Calculated properties

HF2⁻-mediated Ga–N bond scission in the GaN model cluster GaF2(H2O)-NHGa(OH)2(H2O) in water (1 M etchant, 3 more waters treated explicitly, bond from the metal to the incoming group forms first) was studied in ωB97M-V/SMD//B3LYP-D4 (remark: this method missed its lab check; no saddle was found, so a constrained structure stands in for it; includes the metal's uptake of water; the metal may hold too few waters; forms with a further bridge, which can be much lower, were left out), where its relative Gibbs energy of TS3 (Ga-N scission, 25 °C, separated reactants = 0) equals 18.9 kJ/mol.

Within LC-ωPBE-D3(BJ)/SMD//B3LYP-D4, the aqueous cleavage of the Si-Ge bond of SiH(OH)2-GeH3 (a cluster model of SiGe) by HF with H3O⁺ (3 further explicit waters, etchant at 1 mol/L, its parts already together, associative path) (remark: this method missed its lab check; in ωB97M-V/SMD it lies below a neighboring minimum, so is no barrier from that side) is found to have a free energy at 25 °C of the third activated complex (2 hydrogen transfers) with the separated reactants taken as zero of 73.4 kJ/mol.

the cleavage of the Ga–P bond by H3PO4 in water for the GaCl2(H2O)-PH2 cluster model of GaP (1 M etchant, 3 more waters treated explicitly, bond from the metal to the incoming group forms first) was studied in LC-ωPBE-D3(BJ)/SMD//B3LYP-D4 (remark: this method missed its lab check; in ωB97M-V/SMD it lies below a neighboring minimum, so is no barrier from that side; includes the metal's uptake of water; the metal may hold too few waters), where its relative Gibbs energy of TS3 (Ga-P scission, 25 °C, separated reactants = 0) equals -11.8 kJ/mol.

Hf-O bond breaking in the cluster Hf(OH)3-OZr(OH)3, modelling doped or mixed HfO2, by H2O2 in aqueous solution, the O-O bond of H2O2 kept intact (1 M etchant, 3 more waters treated explicitly, bond from the metal to the incoming group forms first) was studied in r²SCAN-D4/SMD//B3LYP-D4 (remark: this method missed its lab check; in ωB97M-V/SMD it lies below a neighboring minimum, so is no barrier from that side; includes the metal's uptake of water; the metal may hold too few waters; forms with a further bridge, which can be much lower, were left out), where its Gibbs free energy of TS3 (H transfer) relative to the separated reactants at 25 °C equals -119.2 kJ/mol.

the cleavage of the Si-N bond in Si(NH2)2(OH)-NHSiH3 (a Si3N4 model cluster) by aqueous F⁻ (4 added explicit waters, c(etchant) = 1 mol/L, along the associative path) was studied in ωB97M-V/SMD//B3LYP-D4 (remark: this method missed its lab check; in ωB97M-V/SMD it lies below a neighboring minimum, so is no barrier from that side), where its Gibbs free energy change from the isolated reactants to the third transition state (coupled Si-N cleavage and H transfer) at 25 °C equals 53.2 kJ/mol.

the aqueous-phase oxidation of GeH2F-SiH3 (a cluster representing SiGe) at the Ge-Si bond by the HO2⁻ ion (reactants plus 3 explicit H2O, etchant conc. 1 M, multistep oxidative route) was studied in ωB97M-V/SMD//B3LYP-D4 (remark: this method missed its lab check; no saddle was found, so a constrained structure stands in for it), where its relative Gibbs energy of TS3 (Ge-Si scission, 25 °C, separated reactants = 0) equals -5.6 kJ/mol.

Within PBE0-D3(BJ)/SMD//B3LYP-D4, the aqueous cleavage of the Ge-O bond of Ge(OH)3-OSiH3 (a cluster model of SiGe's oxide) by acid hydrolysis with H3O⁺ (4 further explicit waters, etchant at 1 mol/L, associative path) (remark: this method missed its lab check; in ωB97M-V/SMD it lies below a neighboring minimum, so is no barrier from that side; probably too high, as the hydronium must stay beside the bond) is found to have a Gibbs free energy of TS3 (H transfer) relative to the separated reactants at 25 °C of 48.2 kJ/mol and a fourth transition-state free energy with respect to infinitely separated reactants (germanium–oxygen bond cleavage, 25 °C) of 51.7 kJ/mol.

Within PBE0-D3(BJ)/SMD//B3LYP-D4, the aqueous cleavage of the Zr-O bond of Zr(OH)3-OSi(OH)3 (a cluster model of a silicate of Zr) by H3PO4 (3 further explicit waters, etchant at 1 mol/L, a path on which the metal first binds the new group) (remark: this method missed its lab check; includes the metal's uptake of water; the metal may hold too few waters; forms with a further bridge, which can be much lower, were left out) is found to have a relative Gibbs energy of TS3 (Zr-O scission, 25 °C, separated reactants = 0) of -21.4 kJ/mol and a relative free energy of the product complex (PC) at 25 °C, with the sum of the isolated reactants set to zero of -53.6 kJ/mol.

Within PBE0-D3(BJ)/SMD//B3LYP-D4, the aqueous cleavage of the Si-Si bond of SiH2(NH2)-SiH3 (a cluster model of silicon-rich nitride) by water (3 further explicit waters, in pure water, associative path) (remark: this method missed its lab check; in ωB97M-V/SMD it lies below a neighboring minimum, so is no barrier from that side) is found to have a Gibbs free energy of TS3 (H transfer) relative to the separated reactants at 25 °C of 45.6 kJ/mol.

OH⁻-induced rupture of the Si–Si bond in the model SiGe cluster SiF3-Si(SiH3)(GeH3)2 in water (3 added explicit waters, c(etchant) = 1 mol/L, along the associative path) was studied in PBE0-D3(BJ)/SMD//B3LYP-D4 (remark: this method missed its lab check; in ωB97M-V/SMD it lies below a neighboring minimum, so is no barrier from that side), where its Gibbs free energy of TS3 (H transfer) relative to the separated reactants at 25 °C equals -36.9 kJ/mol.

the aqueous cleavage of the Zr-O bond of ZrF3-OSi(OH)3 (a cluster model of a silicate of Zr) by HF2⁻ (3 further explicit waters, etchant at 1 mol/L, a path on which the metal first binds the new group) was studied in LC-ωPBE-D3(BJ)/SMD//B3LYP-D4 (remark: this method missed its lab check; in ωB97M-V/SMD it lies below a neighboring minimum, so is no barrier from that side; includes the metal's uptake of water; the metal may hold too few waters; forms with a further bridge, which can be much lower, were left out), where its Gibbs free energy of TS3 (H transfer) relative to the separated reactants at 25 °C equals -114.8 kJ/mol.

the Si-H bond of Si(SiH3)F2-H, a cluster model of Si, cleaved in water by OH⁻ with N(CH3)4⁺ (1 M pre-complexed etchant, +3 explicit H2O, associative route) was studied in LC-ωPBE-D3(BJ)/SMD//B3LYP-D4 (remark: this method missed its lab check; in ωB97M-V/SMD it lies below a neighboring minimum, so is no barrier from that side), where its free energy at 25 °C of the third activated complex (2 hydrogen transfers) with the separated reactants taken as zero equals 3.0 kJ/mol.